[HSE06 hybrid DFT] SrAu2In in P63/mmc, hexagonal, neutral H at an interstitial site (H_i), 32-atom cell, from the pure elements (remark: doubtful: it includes the strain energy of another functional's geometry): formation energy = -0.1 eV
[HSE06 hybrid DFT] CoPtF6 in R-3, rhombohedral: largest spin moment on one atom = 2.773 μB
[r2SCAN meta-GGA] Nb2RuTe4 in C2/m, (110) surface, 3.5 Å film: density of states within about 0.2 eV of the Fermi level = 1.301 states/eV per atom
[MACE-MPA-0 (machine-learned potential)] Li2Mg4Ni2Ag in Cm: volume = 17 Å³ per atom
[r2SCAN meta-GGA] NiAlS2 in I-42d, tetragonal: magnetic moment = 0.2 μB per atom
[PBEsol+DMFT] Zr2Co2Al in P4/mbm: largest lasting moment of a d shell in the paramagnet = 0.192 μB, largest instantaneous moment of a d shell = 1.428 μB, mass enhancement of the quasiparticles = 1.250
[HISS] Nb5Mo3 in P4/mmm, neutral C interstitial, 32-atom cell: density of states within about 0.4 eV of the Fermi level = 0.675 states/eV per atom
[r2SCAN meta-GGA] Cr3Ir in Pm-3n, Zn substituting for Ir, 1 in 8: lattice constant a = 4.603 Å, mean distance from the doped site to its 12 nearest neighbours = 2.545 Å, change in volume per atom = -0.503 %